Computed values

According to PET-OMat-S (machine-learned potential), CuAu-ordered Al$_{0.5}$Ga$_{0.5}$N (P$\bar{4}$m2, No. 115) has a C44 of 159.6 GPa.

According to MACE-MPA-0 (machine-learned potential), Fe2CoPd (P4/mmm) has a C44 of 110.5 GPa, a polycrystalline Poisson's ratio ν (Hill average) of 0.315, a longitudinal sound speed in the polycrystalline material of 5.545 km/s, a polycrystalline shear wave velocity of 2.882 km/s and an elastic Debye temperature θ$_D$ of 409.7 K.